First-principles data

Calculations on Na2Bi(CO3)(PO4) (P2_1/m, no. 11) with DFT (r2SCAN) yield a hole mass (along b) of 0.46 m_e, a hole mass (at 2° from a) of 6.2 m_e and a hole mass (at 2° from the normal to the ab plane) of 30 m_e.
With r²SCAN+rVV10, we obtain for CsCuHgSe2 (Cmme, no. 67) a hole mass (along b) of 0.68 m_e, a hole mass (along c) of 1.3 m_e and a hole mass (along a) of 1.4 m_e.